[r²SCAN] Sn₃N₄ (space group R3̄m) (remark: without LO-TO splitting): highest phonon wavenumber at q = 0 (without LO–TO splitting) = 656 cm^-1
[HSE06+D3] YSeI (space group Pmmn) (remark: without LO-TO splitting): highest phonon wavenumber at q = 0 (without LO–TO splitting) = 202 cm^-1
[WC] SbScF₆ (space group R3̄) (remark: without LO-TO splitting): highest phonon wavenumber at q = 0 (without LO–TO splitting) = 549 cm^-1
[r²SCAN] NaMoTl2F6 (space group Fm-3m) (remark: without LO-TO splitting): highest phonon wavenumber at q = 0 (without LO–TO splitting) = 532 cm^-1
[PET-OMAD-S (machine-learned potential)] AgZnAlS₃ (space group Cm), fixed AgZnGaS₃ cell (remark: without LO-TO splitting): highest phonon wavenumber at q = 0 (without LO–TO splitting) = 464 cm^-1
[LDA] RbRhO₂ (space group R3̄m) (remark: without LO-TO splitting): highest phonon wavenumber at q = 0 (without LO–TO splitting) = 529 cm^-1
[r²SCAN] CsNa2BiBr6 (space group R3), -2.4% biaxial strain in the (0001) plane (remark: without LO-TO splitting): highest phonon wavenumber at q = 0 (without LO–TO splitting) = 177 cm^-1
[r²SCAN] ordered CsO₄I₀.₅Br₀.₅ (space group I4̄m2), (001) plane strained biaxially by +0.5% (remark: without LO-TO splitting): highest phonon wavenumber at q = 0 (without LO–TO splitting) = 890 cm^-1